Compound; Symmetry; Case; Method; Result
Ba2 Cu1 Zn7; P-4m2; gallium incorporated on the zinc sublattice (Ga_Zn) (site 2 of 5), 14.3% Ga; vdW-DF3-opt2; near-Fermi-level density of states (DOS, window half-width ≈ 0.4 eV) 0.590 states/eV per atom
Mo1 Si2 V5; P-4m2; zirconium incorporated on the vanadium sublattice (Zr_V) (site 1 of 2), 1 in 20; hybrid DFT (HSE06); near-Fermi-level density of states (DOS, window half-width ≈ 0.4 eV) 0.737 states/eV per atom
Pd6 Ta1 V1; P4/mmm; -; hybrid DFT (HSE06); "near-Fermi-level density of states (DOS, window half-width ≈ 0.4 eV) 0.197 states/eV per atom; largest local magnetic moment (spin contribution) 2.215 μB"
NbPt6In; P4/mmm; Ti substituting for Nb, 1 in 4; hybrid DFT (HSE06); near-Fermi-level density of states (DOS, window half-width ≈ 0.4 eV) 0.257 states/eV per atom